Calculated properties

| crystal | symmetry | system | method | remark | E_form [eV] |
|---|---|---|---|---|---|
| ordered Ta0.25Nb0.75N | P-6m2, #187 | neutral Nb vacancy (V(Nb)) (site 1 of 2), 32-atom supercell, referenced to the pure elements | DFT (PBEsol) | - | 4.01 |
| cubic HfSrO3 | - | neutral Sr vacancy (V(Sr)), 40-atom supercell, referenced to the pure elements | DFT-LDA | doubtful: it includes the strain energy of another functional's geometry | 8.91 |
| NbTaPdS6 | Cm, #8 | neutral H interstitial (H(i)), 27-atom supercell, referenced to the pure elements | PET-OMat-S (machine-learned potential) | doubtful: it includes the strain energy of another functional's geometry | 0.03 |
| AlGa5As6 | P3m1, #156 | neutral native Al interstitial (Al(i)), 36-atom supercell, referenced to the pure elements | DFT (PBEsol) | doubtful | 1.69 |